Calculated properties

Compound & Symmetry & System & Theory & Result \\
\hline
Ba₃NiO₄ & R3̄c, #167 & under uniaxial strain of -1% in the [0001] direction & r2SCAN & lattice parameter a 7.845 Å; unit cell dimension c 16.50 Å; ρ_calc 6.058 g cm⁻³; mean NN distance 2.275 Å; shortest center-to-vertex distance in the Ba coordination polyhedron 2.731 Å; maximum distance from Ba to its first-shell neighbors 2.846 Å \\
In₃Au₂Co₂Sb₃ & P3m1, #156 & - & HSE06 & enthalpy of formation 0.02 eV per atom \\
CdIn₄P₄S & R3m, #160 & under biaxial strain of +1% in the (0001) plane & PBEsol+D3 & hole eff. mass (directional harmonic avg.) 0.146 m_0 \\
SrY₂F₈ & P4/mmm, #123 & - & PBEsol & GH 39.71 GPa; isotropic Young's modulus in the Voigt–Reuss–Hill (VRH) scheme 100.7 GPa; elastic stiffness constant C11 157.2 GPa; elastic stiffness constant C12 52.28 GPa; elastic stiffness constant C13 34.67 GPa \\
MgTi₂O₄ & Fd3̄m, #227 & under uniaxial strain of -1.2% in the [111] direction & PBEsol & V/N 10.7 A^3/atom \\
Si₂Se₃ & P3̄1m, #162 & - & rev-vdW-DF2 & enthalpy of formation -0.23 eV per atom \\
Ba₂AgLiTe₂F₂ & P4̄m2, #115 & - & HLE16 & average electron effective mass 0.46 m_0 \\
LiFeHfZrO₆ & R3, #146 & - & HSEsol & net magnetic moment μ 0.50 Bohr magnetons per atom \\